r2SCAN molecular dynamics gives one impact of a neutral 35 eV Ar atom on clean TiN(100) surface (incident along the normal, aimed at a point 0.1 Å from the highest atom, which is N, on a line that passes 0.10 Å from N at the top and 0.10 Å from Ti 2.2 Å below the top, slab at 0 K, depths below the host's highest atom, negative above it) (remark: one trajectory, not a mean) an E_k(slab) after 37.2 fs of 15.72 eV, an E_k(slab) after 63.5 fs of 10.25 eV, an E_k(slab) after 100.1 fs of 15.52 eV, an E_k(slab) after 113.6 fs of 14.35 eV, an E_k(slab) after 124.9 fs of 14.23 eV and an E_k(slab) after 146.8 fs of 12.03 eV. r2SCAN molecular dynamics gives one impact of a neutral 50 eV Ar atom on amorphous SiO2 with 2.1 OSiMe3 and 2.1 OH per nm² (incident along the normal, on a line that passes 1.65 Å from H 1.5 Å above the top and 0.92 Å from O 1.2 Å below the top, slab at 0 K, depths below the host's highest atom, negative above it) (remark: the total energy wasn't well conserved; one trajectory, not a mean; a learned potential made the glass) an E_k(slab) after 434.7 fs of 14.08 eV. r2SCAN molecular dynamics predicts that one impact of a neutral 50 eV Ne atom on clean m-HfO₂(-111) (incident along the normal, on a line that passes 0.80 Å from O 1.2 Å below the top and 1.59 Å from Hf 1.2 Å below the top, slab at 0 K, depths below the host's highest atom, negative above it) (remark: one trajectory, not a mean) has an E_k(slab) after 0.6 fs of 0.00 eV, an E_k(slab) after 3.6 fs of 0.00 eV, an E_k(slab) after 6.5 fs of 0.00 eV, an E_k(slab) after 9.5 fs of 0.02 eV, an E_k(slab) after 12.7 fs of 1.37 eV and an E_k(slab) after 14.1 fs of 4.95 eV.